When inverse spinel magnesium orthotitanate (Imma, #74) is calculated with PBEsol, the mass density is 3.56 g/cm3 and the E_hull (compound itself excluded from the hull) is 30 meV per atom. Experiment gives Mg2TiO4 (cubic, Fd-3m) a density of 3520 kg/m³.

We ran r2SCAN on CoNi3Pt2 (P2/c, #13) and found that its bulk elastic modulus is 213 GPa.